Calculated properties

Formula; Space group; System; Theory; Remark; Result
underdense amorphous InGaZnO4 of density 5.24 g/cm³; -; "H atom (neighbours Ga at 1.65 Å (which has 3 O), Zn at 1.74 Å (3 O); nearest O at 2.40 and 2.59 Å) at an O vacancy holding one H (charge +1; as H on metal; the missing O was bonded to 1 Ga and 2 Zn; nearest metals Ga at 1.9 Å, Zn at 2.1 Å, Zn at 2.2 Å, Zn at 3.0 Å and Ga at 3.0 Å)"; HSE06 on r2SCAN geometries; "such values missed their lab check, which had only other elements; a learned potential made the glass; includes a lasting rearrangement of the glass"; "quadrupole coupling C_Q of ²H 0.088 MHz; field-gradient asymmetry η 0.10"
MoO(C2H5)Cl2* on Mo(110); -; -; r2SCAN+rVV10//rev-vdW-DF2; the same calculation in rev-vdW-DF2 missed its lab check; formation energy (against Mo(s), CH4(g), HCl(g), H2O(g) and H2(g)) -3.65 eV
SiMe3(OEt) adsorbed on hydroxylated monoclinic ZrO2(-111), with 4.5 bridging OH per nm²; -; coverage 0.75 per nm², intact; RPBE-D3//r2SCAN+rVV10; "not checked against measurements; a bond of the surface opens"; adsorption energy (negative if bound) -0.88 eV
zinc-blende GeSi; F-43m, No. 216; Mn(Ge) center, 1×10²⁰ neutral defects per cm³, each with 3 unpaired electrons, host modeled as ordered; HSE06 (partly with r2SCAN force constants) + T-matrix and Boltzmann transport; "the same calculation in r2SCAN missed its lab check; leaves out scattering by the defect's spin or reorientation; rough, as its electronic state depends on the k-points; the real, disordered material conducts heat much less well"; "mean phonon-defect scattering rate from the force-constant change alone (0.5 THz) 0.23 ns⁻¹; mean phonon-defect scattering rate from the force-constant change alone (1 THz) 5.7 ns⁻¹; mean phonon-defect scattering rate from the force-constant change alone (1.5 THz) 96 ns⁻¹; mean phonon-defect scattering rate from the force-constant change alone (2 THz) 240 ns⁻¹; mean phonon-defect scattering rate from the force-constant change alone (3 THz) 110 ns⁻¹; mean phonon-defect scattering rate from the force-constant change alone (4 THz) 83 ns⁻¹"
a-InGaZnO_x (In:Ga:Zn = 1:2:1); -; -; hybrid DFT (HSE06); "a learned potential made the glass; not checked against measurements"; mean electron effective mass 0.276 m_e
single Au atom on freestanding 1T-PtSe2 monolayer with one Se vacancy in the top Se layer; -; at the first-order saddle point of the penetration path; r2SCAN+rVV10; -; "height above the sheet's mid-plane 1.15 Å; Bader charge of Au -0.02 e; Hirshfeld moment of Au 0.04 μB; net spin moment 1 μB; shortest Au-Pt distance 2.60 Å; deformation energy of the sheet 3.05 eV"
hydroxylated α-cristobalite SiO2(101) (4.9 OH/nm², single silanols); -; "etch step (*CH2)(*O)2SiF + HF(g) + HF(g) → (*CH2)(*O)SiF2 + *OH + HF(g) (HF breaking the Si-O back bond, with a second HF as the proton's relay; CH2 in place of one of the site's O neighbours), lateral cell size: 1.63 nm²"; r2SCAN+rVV10; -; lower bound on the transition state's imaginary frequency 229 cm-1
non-defective Si–O linkage near the a-SiO2/a-InGaZnO4 heterointerface (model 2); -; 2.1 Å into the amorphous SiO2 from interface 1, total charge 0, reaction: Si-O + HCl → Si-Cl + H-O; HISS + transition-state theory with a kT/h prefactor; "one path at one site in one model; may include a change elsewhere in the stack; not checked against measurements"; "log10 of the zero-point-corrected forward rate per second (at 125 °C) -9.1; log10 of the zero-point-corrected forward rate per second (at 400 °C) 0.1; log10 of the zero-point-corrected reverse rate per second (at 125 °C) 8.7; log10 of the zero-point-corrected reverse rate per second (at 400 °C) 10.6"
clean Si(100)-p(2×2) with buckled dimers; -; reacted SF6 (split into F3S (on Si) and 3 × F (on Si)), at a coverage of 0.85/nm²; r2SCAN on r2SCAN+rVV10 geometries; other products may be lower; shift of the vacuum level by the adsorbate (relative to the adsorbate-free surface) 0.64 eV
aqueous Si-Si cleavage reaction between HF and the Si(SiH3)(OH)F-SiH3 cluster model of silicon; -; 3 additional explicit water molecules, 1 M etchant, associative mechanism; PBE0-D3(BJ)/SMD//B3LYP-D4; "this method missed its lab check; in ωB97M-V/SMD it lies below a neighboring minimum, so is no barrier from that side"; Gibbs energy of the third transition state relative to the separated reactants (H transfer, 25 °C) 56.9 kJ/mol
the reaction cyclo[CCCHCHCH]* → CCHCHCHC* on Ru(10-11); -; -; optB88-vdW//rev-vdW-DF2; "the same calculation in rev-vdW-DF2 missed its lab check; no saddle, as the path falls straight to the products"; energy of the proposed path's top above the adsorbed reactant 0.67 eV
surface-hydroxylated m-HfO2(-111) (2.3 OH_t and 2.3 OH_br per nm²); -; "surface Hf atom (bonded to 6 O, and to I of the adsorbate; 1.5 Å below the adsorbate-free surface's top heavy atom) beside reacted HI (split into I (on Hf) and H (on O)), at a coverage of 0.76/nm²"; r2SCAN ΔSCF on r2SCAN+rVV10 geometries; "its lab check passed, but had no case like this; its calibration, in a metal, may not carry over; other products may be lower; less sure for a transition metal in a compound"; core-level Hf 4f7/2 binding energy (from the vacuum level of the adsorbate-free surface, calibrated to one measured line) 21.34 eV